Simulation summary

At the transition-state theory on rev-vdW-DF2//r2SCAN+rVV10 level, Mo(CO)6 adsorbed on a full inhibitor layer of 1,3-dimethylimidazol-2-ylidene (bound by IMe → C5H7N2* + ½ H2; 2.6 per nm²) on clean Mo(110) (1.54 nm² cell, gas at 10 Pa) (remark: not checked against measurements; the adsorbed precursor has a lower state, perhaps behind a barrier; with estimated vibrations) shows a log10 of the equilibrium site occupancy (fraction of sites) by the intact molecule at 250 °C, neglecting reactions of -8.9. At the HSE level, Ni₂Sc (space group No. 227) (r2SCAN structure) shows a G/A (ballistic) across (001) of 0.501 ×10¹⁵ S/m², a G/A (ballistic) across (110) of 0.513 ×10¹⁵ S/m² and a G/A (ballistic) across (111) of 0.522 ×10¹⁵ S/m². According to r²SCAN, an In atom (bonded to 5 O; 3.08 Å from the defect) at interstitial H (charge +1; as a hydroxyl; nearest metals Zn at 2.5 Å, Ga at 2.6 Å, In at 2.6 Å, Zn at 2.9 Å and In at 3.1 Å) in a-InGaZnO₄ (cooling rate 270 K/ps) (remark: such values missed their lab check, which had only other elements; a learned potential made the glass) has a ¹¹⁵In quadrupolar coupling constant C_Q of 253 MHz and a η_Q of 0.49. At the RPBE level, Ta(110) surface alloy with 25 at.% Bi in the outermost layer (remark: the added element's arrangement is assumed) shows a workfunction of 3.83 eV. At the HSE06 on r2SCAN geometries level, an H atom (no metal; nearest O at 2.39 and 2.41 Å; H at 0.748 Å) at an O vacancy holding two H (charge +1; as H2; the missing O was bonded to 1 In, 2 Ga and 1 Zn; nearest metals Ga at 2.1 Å, Ga at 2.3 Å, In at 2.4 Å, Zn at 2.8 Å and Ga at 3.4 Å) in amorphous InGaZnO_x (In/Ga/Zn molar ratio 2/3/1) (remark: a learned potential made the glass; this form is never the stable one in HSE06) shows a spin-up minus spin-down s-electron count in the atomic PAW sphere of 0.003 electrons. At the PBEsol ΔSCF on r2SCAN geometries level, a vacancy of O next to interstitial H in Cu2O (space group Pn-3m) (charge -1, atom: O with 4 Cu at 1.82 to 1.89 Å, 2.5 Å from the defect) (remark: such values missed their lab check; less sure, as charge may have moved towards the hole) shows an O 1s BE shift vs. pristine crystal of -0.88 eV. At the r2SCAN+rVV10 level, the reaction Si-H + HBr → Si-Br + H2 of one molecule with one Si-H bond in hydrogenated amorphous silicon carbonitride (SiCN:H) with 39% H (modelled as Si36N22C28H54) (at one 1.5 Å bond picked as typical, with the attacked Si bonded to 1 H, 1 N and 2 C, and the leaving H to 1 Si, at the transition state) (remark: the glass is a bond-switching model) shows a Bader charge on the attacked Si atom of 2.68 e, an AIM charge on the departing hydrogen atom of -0.12 e, a QTAIM charge of the molecule's Br atom of -0.77 e and a Bader charge q(H) of the transferred atom of 0.08 e. According to r2SCAN on r2SCAN+rVV10 geometries, an S atom (bonded to H and C) of gaseous benzenethiol (PhSH) (isolated molecule) has a Bader atomic charge q(S) in the electronic ground state of 0.11 e and a Q_Bader of S (final state, incl. core-hole charge) of 0.03 e. According to HSE, N_O in magnesium oxide (charge +1, spin 1, about D3d symmetry, nucleus: Mg with 5 O at 2.01 to 2.10 Å and 1 N at 2.22 Å, 2.22 Å from the atom with the most spin, mean of 6 alike) (remark: the isotropic part lacks core polarization) has a ²⁵Mg HFC principal component A_ii (smallest in magnitude) of 0.66 MHz, a ²⁵Mg HFC principal component A_ii (middle in magnitude) of 2.38 MHz and a principal value of A(²⁵Mg) with the greatest magnitude of 2.39 MHz. At the RPBE + Boltzmann transport with electron-phonon scattering level, L12 Pb₃La (remark: the same calculation in r2SCAN missed its lab check on Hall coefficients for a constant mean free path; may not be converged) shows an ordinary Hall coefficient R_0 in the weak-field limit at 295 K (negative for electron-like carriers) of 0.022 ×10⁻¹⁰ m³/C. According to HSE, F_C in 3C-silicon carbide (space group No. 216) (in its lowest form at each charge) (remark: not checked against measurements) has a CTL (+3/+2) referenced to the valence band edge, cell volume changed hydrostatically by -1.5% of 1.110 eV, a CTL (+3/+2) referenced to the valence band edge, cell volume changed hydrostatically by +1.5% of 1.095 eV, a charge transition level ε(+3/+2) relative to the VBM at +2% biaxial strain in the (001) plane, most favorable defect orientation of 0.932 eV and a (+3/+2) charge transition level above the VBM at +1% strain under uniaxial stress along [110], most favorable defect orientation of 1.067 eV. According to r2SCAN+rVV10//rev-vdW-DF2, the elementary step BHCl₂* + * → BCl₂* + H* on W(110) (remark: not checked against measurements) has a reaction energy for separately adsorbed reactants and products of 0.00 eV. At the RPBE level, indium phosphide (space group No. 216) (in tension along [100], other stresses relaxed) shows a true stress σ at a tensile strain of 15% of 9.37 GPa, a true stress σ at a tensile strain of 17.5% of 10.9 GPa, a true stress σ at a tensile strain of 20% of 12.3 GPa, a true stress σ at a tensile strain of 22.5% of 13.5 GPa, a true stress σ at a tensile strain of 25% of 14.5 GPa and a true stress σ at a tensile strain of 27.5% of 15.3 GPa. At the ωB97X-D3(BJ) level, gaseous CaCl2⁺ (doublet, cation of: calcium dichloride) shows a q_Hirshfeld(Ca) of 1.15 e, a q_Hirshfeld per Cl atom of -0.08 e, an unpaired spin population on calcium from Hirshfeld analysis of 0.01 and a spin population (Hirshfeld) of each chlorine atom of 0.50. At the PBEsol on r2SCAN geometries level, Li_Ni in nickel monosilicide (space group No. 62) (rich limits set by the pure elements or spontaneous vacancies, ignoring other compounds) (remark: not checked against measurements) shows a solution energy of Li under Ni-rich conditions, relative to bulk Li of 1.76 eV and a solution energy of Li under Si-rich conditions, relative to bulk Li of 0.58 eV. At the ωB97X-D3(BJ) level, gaseous AsH2(NCO)⁻ (doublet, anion of: (isocyanato)arsine) shows a q_Hirshfeld(As) of -0.12 e, a q_Hirshfeld per H atom of -0.05 e, a Hirshfeld charge on the isocyanato ligand of -0.79 e, an unpaired spin population on arsenic from Hirshfeld analysis of 0.79, a spin population (Hirshfeld) of each hydrogen atom of 0.02 and a Hirshfeld spin population on the isocyanato ligand of 0.17. According to a collision-limit estimate on PBE0-D3(BJ) with Lindemann falloff, the gas-phase reaction Al(EtCp)Cl2 → AlCl2 + EtCp (remark: not checked against measurements) has a log k upper limit (base 10, k in s⁻¹) at 300 °C and 100 Pa N₂ of -9.9. According to PBEsol on r2SCAN geometries, slip by 1/2[1-10] on (111) in boron phosphide (space group No. 216) (in the glide set) (remark: not checked against measurements) has an unstable stacking-fault energy, relaxed only along the normal of 7091 mJ/m². At the r2SCAN+rVV10 level, F₂ adsorbed on α-cristobalite SiO₂(101) with 2.4 –OSi(CH3)3 and 2.4 –OH per nm² (coverage 0.61 per nm², reacted: split into F (on Si) and CH3F (with CH3 from the surface, unbound), 1 F-F bond opened) (remark: not checked against measurements; one of several forms of this termination; other products may be lower) shows a reactive chemisorption energy, gas-phase reference (negative = exothermic) of -6.67 eV. According to r²SCAN, the Oᵢ-Liᵢ associate in silicon (charge +1, Cs symmetry, local vibrational mode: the 4th highest of 4, mostly of atoms other than the defect's O and Li) has a harmonic isotope shift for ⁷Li → ⁶Li substitution at the defect Li site of 2.3 cm-1. According to rev-vdW-DF2, C₂H₄ on the (10-15) surface of ruthenium has a ZPE change on adsorption of 0.02 eV, a net adsorbate charge (Bader partitioning of the electron density) of -0.24 e, a ΔWF on adsorption, 1.35 nm² per adsorbate of -0.23 eV and a highest harmonic vibrational frequency of the adsorbate of 3083 cm-1. According to B2GP-PLYP-D3(BJ)//ωB97X-D3(BJ), the gas-phase dissociative ionization e⁻ + Cu(acac)(SMe2) → Cu(SMe2) + acac⁺ (rearranged) + 2 e⁻ (acac: acetylacetonato) (remark: not checked against measurements) has a minimum energy thermochemically required for the reaction at 0 K of 12.68 eV. At the transition-state theory on optB88-vdW//r2SCAN+rVV10 level, (cyclopentadienyl)tris(dimethylamido)hafnium adsorbed on a full inhibitor layer of trimethoxy(propyl)silane (bound by Si(nPr)(OMe)3 + H* → SiC5H13O2* + CH4O; 2.5 per nm²) on amorphous HfO2 with 6.7 OH per nm² (1.19 nm² cell) (remark: not checked against measurements; one patch of a glass that a learned potential made; with estimated vibrations) shows a base-10 logarithm of the rate constant for desorption of the intact molecule in s⁻¹ at 150 °C of 9.4, a base-10 logarithm of the rate constant for desorption of the intact molecule in s⁻¹ at 250 °C of 11.3 and a base-10 logarithm of the rate constant for desorption of the intact molecule in s⁻¹ at 350 °C of 12.5. According to transition-state theory on rev-vdW-DF2//r2SCAN+rVV10, the reaction Mo(CO)6 → Mo(CO)5* + CO at a full inhibitor layer of acetylacetone (enol) (bound by Hacac + OH* → C5H7O2* + H2O; 3.6 per nm²), less one molecule per cell, on amorphous Al₂O₃ surface bearing 7.2 OH groups per nm² (1.11 nm² cell, gas at 10 Pa) (remark: not checked against measurements; one patch of a glass that a learned potential made; the slab has a lower form; with estimated vibrations) has a log10 of net reaction events per site per second at 150 °C, disregarding competing reactions of -17.2, a log10 of net reaction events per site per second at 250 °C, disregarding competing reactions of -13.8 and a log10 of net reaction events per site per second at 350 °C, disregarding competing reactions of -11.5. At the rev-vdW-DF2 level, the band of the antisymmetric Si-N stretch of NH bonded to two Si (one mode per cell) at the reacting site after the step N-H* + SiMe3(NMe2) → N-SiMe2(NMe2)* + CH4 on β-Si3N4(0001) with 6.0 NH2 and 6.0 NH per nm² (1.5 nm² cell) (remark: not checked against measurements; the product may have lower forms) shows a surface-normal component of the infrared intensity per cell of 120 km/mol. At the HSE level, interstitial Co (Coᵢ) diffusion in cubic diamond (carbon) (path: the lowest for long-range travel, charge +1) (remark: a rival form or path lies close; the same calculation in r2SCAN missed its lab check) shows a ΔV_m (> 0 if the migration barrier rises under compression) of 1.7 Å³, a lowest slope of migration energy vs. tensile biaxial strain in the (001) plane among hop orientations of -133 meV/%, a highest slope of migration energy vs. tensile biaxial strain in the (001) plane among hop orientations of -3 meV/%, a lowest (signed) strain coefficient of the migration energy among orientations, under uniaxial tension along [110] of -150 meV/% and a (∂E_m/∂ε)_max over orientations, uniaxial stress along [110], tension positive of 147 meV/%. At the r2SCAN+rVV10//rev-vdW-DF2 level, *Al(CH₃)₂Cl + *ScBr₃ → *Al(CH₃)₂BrCl + *ScBr₂ on the mixed Al/Sc-terminated Al₃Sc(111) surface (remark: this method puts whole depositions too far uphill) shows a reaction energy for separately adsorbed reactants and products of 1.14 eV. At the r2SCAN+rVV10 level, SbCl₃ on clean Cu(111) (coverage 1.14 per nm², intact) (remark: at best metastable, as a reacted form is lower in r2SCAN+rVV10) shows a deformation energy of the surface of 0.05 eV, a distortion energy of the adsorbate, E_dist,ads of 0.22 eV, an adsorbate-surface interaction energy relative to the deformed fragments of -1.31 eV, a change in nonlocal dispersion energy on adsorption of -0.51 eV, a ZPE change on adsorption of 0.00 eV and a highest harmonic wavenumber of the adsorbate of 308 cm-1. According to LC-ωPBE-D3(BJ)/SMD//B3LYP-D4, the aqueous cleavage of the Si-N bond of Si(NH2)3-NHSi(CH3)3 (a cluster model of SiCN) by H3PO4 (3 further explicit waters, etchant at 1 mol/L, associative path) (remark: this method missed its lab check) has a G(INT4, adduct) − G(separated reactants) at 25 °C of -71.3 kJ mol⁻¹, a ΔG(TS5) vs. separated reactants (H transfer, 25 °C) of -62.4 kJ mol⁻¹, a Gibbs energy change from the separated reactants to the fifth intermediate (adduct) at 25 °C of -67.4 kJ mol⁻¹, a Gibbs energy of the sixth transition state relative to the separated reactants (Si-O forms, 25 °C) of -39.6 kJ/mol, a ΔG(INT6) vs. separated reactants (adduct, 25 °C) of -100.4 kJ mol⁻¹ and a Gibbs energy of the seventh transition state relative to the separated reactants (H transfer, 25 °C) of -71.8 kJ/mol. At the ωB97M-V without VV10//ωB97X-D3(BJ) level, gaseous SiFBr (name: bromofluorosilylene) shows an electric dipole moment of 1.29 D and a mean static electronic polarizability volume α′ of 7.70 Å³. According to ωB97M(2)//PBE0-D3(BJ), the gas-phase reaction V(NtBu)(OtBu)3 → V(NtBu)(OtBu)2 + OtBu (remark: not checked against measurements) has a bond-breaking enthalpy at 298 K of 389.5 kJ mol⁻¹. At the PBE0-D3(BJ)//ωB97X-D3(BJ) level, the removal of one iodine atom from an isolated TeI₃ molecule to leave TeI₂ (remark: not checked against measurements) shows a bond dissociation energy (BDE) at 0 K of 0.81 eV.